Computed values

Calculations on HfTi2Si in Cmcm with DFT (r2SCAN) yield a density of states at the Fermi level of 0.85 per eV per atom.

With DFT (r2SCAN), we obtain for NbRh3In2 in P4/mmm a density of states at the Fermi level of 0.51 per eV per atom.

With r2SCAN+rVV10, we obtain for BaScBi in I4/mmm a density of states at the Fermi level of 0.62 per eV per atom.

Calculations on NiSnSe4 in C2/m with r2SCAN+rVV10 yield a density of states at the Fermi level of 0.10 per eV per atom.

Calculations on Ca3Pd2In3Ge in P-62m with DFT (r2SCAN) yield a density of states at the Fermi level of 0.31 per eV per atom.

Calculations on Cu3SbSe4 in P-43m with DFT (r2SCAN) yield a density of states at the Fermi level of 0.26 per eV per atom.

With DFT (r2SCAN), we obtain for Co3Rh2Ir4 in C2/m a density of states at the Fermi level of 0.97 per eV per atom.

With DFT (r2SCAN), we obtain for Y2SiB3 in Fmmm a density of states at the Fermi level of 0.25 per eV per atom.